DFT results

- SiC [#156], uniaxially strained by -1.5% along [11-20]: non-SCC DFTB (tight binding) elastic strain energy 3.436 meV atom⁻¹, σ_uniaxial (tensile > 0) -7.081 GPa
- Na2GeN2 [#139], +1.5% (100) biaxial strain, out-of-plane dimension fixed: CHGNet 0.3.0 (machine-learned potential) elastic strain energy 2.225 meV atom⁻¹, average of the two in-plane principal stresses (tension taken as positive) 1.557 GPa
- wurtzite ZnO [P63mc], -0.8% biaxial strain in the (11-20) plane: r²SCAN elastic strain energy 0.759 meV atom⁻¹, average of the two in-plane principal stresses (tension taken as positive) -1.449 GPa
- Cu2ZnSiS2Se2 [Fmm2], -3% biaxial strain in the (001) plane: BLYP elastic strain energy 10.78 meV atom⁻¹, average of the two in-plane principal stresses (tension taken as positive) -2.710 GPa
- thortveitite-type Sc2Ge2O7, +3% (100) biaxial strain, out-of-plane dimension fixed: optB88-vdW elastic strain energy 20.33 meV atom⁻¹, average of the two in-plane principal stresses (tension taken as positive) 8.089 GPa
- ordered In0.75Ga0.25P0.5Sb0.5 [#160], ε_biax = +3.6% in the (0001) plane: HSE elastic strain energy 26.20 meV atom⁻¹, average of the two in-plane principal stresses (tension taken as positive) 3.832 GPa
- Al2PSb [P3m1], -3% uniaxial strain along [11-20]: TM elastic strain energy 6.985 meV atom⁻¹, σ_uniaxial (tensile > 0) -3.119 GPa
- double perovskite NaLa2TaO6, ε_biax = -2.4% in the (010) plane: CHGNet 0.3.0 (machine-learned potential) elastic strain energy 6.883 meV atom⁻¹, average of the two in-plane principal stresses (tension taken as positive) -3.399 GPa
- L12 TiPt3 [Pm-3m], -2% uniaxial strain along [111]: EAM (force field) elastic strain energy 3.707 meV atom⁻¹, σ_uniaxial (tensile > 0) -3.934 GPa
- ordered GaSe0.5S0.5 [#160], uniaxially strained by +0.5% along [1-100]: r²SCAN+D3(BJ) elastic strain energy 0.185 meV atom⁻¹, σ_uniaxial (tensile > 0) 0.513 GPa
- Ag2SiS3 [#9], uniaxially strained by -1% along [010]: GGA-PBEsol elastic strain energy 0.420 meV atom⁻¹, σ_uniaxial (tensile > 0) -0.650 GPa
- Ra2YMoO6 [#225], ε_biax = +1.5% in the (001) plane: PET-MAD-S 1.6 (machine-learned potential) elastic strain energy 4.921 meV atom⁻¹, average of the two in-plane principal stresses (tension taken as positive) 3.428 GPa
- BeZnO2 [I-42d], +1.5% biaxial strain in the (100) plane: r²SCAN elastic strain energy 2.775 meV atom⁻¹, average of the two in-plane principal stresses (tension taken as positive) 3.358 GPa
- CuPbAsO4 [#2], ε_biax = -1.5% in the (001) plane: GGA-PBEsol elastic strain energy 2.030 meV atom⁻¹, average of the two in-plane principal stresses (tension taken as positive) -1.497 GPa
- Mg3ZnO4 [Cmmm], +1% biaxial strain in the (001) plane: SCAN+rVV10 elastic strain energy 2.196 meV atom⁻¹, average of the two in-plane principal stresses (tension taken as positive) 3.856 GPa
- B19 MoRh, uniaxially strained by +2.4% along [010]: WC (remark: doubtful) elastic strain energy 11.87 meV atom⁻¹
- tetragonal KN3 [#140], uniaxially strained by -2% along [100]: GGA-PBEsol elastic strain energy 0.813 meV atom⁻¹, σ_uniaxial (tensile > 0) -0.808 GPa
- AlB7N8 [#156], ε_biax = -0.5% in the (0001) plane: PET-OMat-S (machine-learned potential) elastic strain energy 0.932 meV atom⁻¹, average of the two in-plane principal stresses (tension taken as positive) -4.634 GPa
- K2AgIrCl6 [#164], under uniaxial strain of +1% in the [1-100] direction, other dimensions fixed: DFT-LDA elastic strain energy 0.168 meV atom⁻¹, σ_uniaxial (tensile > 0) 0.373 GPa
- CaYIr4 [#216], ε_biax = +3% in the (001) plane: PET-OMat-S (machine-learned potential) elastic strain energy 22.70 meV atom⁻¹, average of the two in-plane principal stresses (tension taken as positive) 6.231 GPa
- GaAl2P2As [I-4m2], +1.5% uniaxial strain along [110]: PET-MAD-S 1.6 (machine-learned potential) elastic strain energy 1.211 meV atom⁻¹, σ_uniaxial (tensile > 0) 1.240 GPa
- Hf2SnSSe5 [#156], under uniaxial strain of +2.4% in the [11-20] direction, other dimensions fixed: vdW-DF2 elastic strain energy 4.628 meV atom⁻¹, σ_uniaxial (tensile > 0) 2.194 GPa
- rhombohedral BaTiO3 [R3m], +1% uniaxial strain along [11-20]: vdW-DF3-opt2 elastic strain energy 0.559 meV atom⁻¹, σ_uniaxial (tensile > 0) 1.372 GPa
- ordered Ge0.4Sn0.6 [#160], ε_biax = +4.5% in the (0001) plane: GFN1-xTB (tight binding) elastic strain energy 36.86 meV atom⁻¹, average of the two in-plane principal stresses (tension taken as positive) 4.415 GPa